Compound & Space group & Functional & Result \\
\hline
strontium yttrium niobate & No. 12 & r2SCAN shifted to the HSE06 gap & long-wavelength index of refraction 2.00; clamped-ion dielectric permittivity ε(∞) 4.02; index of refraction n for 589 nm light 2.05; optical birefringence (λ → ∞) 0.020; birefringence at 589 nm 0.021; Abbe value 32 \\
Na$_6$(SO$_4$)$_2$IF & No. 225 & r2SCAN shifted to the HSE06 gap & long-wavelength index of refraction 1.54; clamped-ion dielectric permittivity ε(∞) 2.38; index of refraction n for 589 nm light 1.56; Abbe value 62; E$_{onset}$ (direct absorption, α = 1/μm) 7.51 eV; calculated absorption edge offset above E$_g$ 0.68 eV \\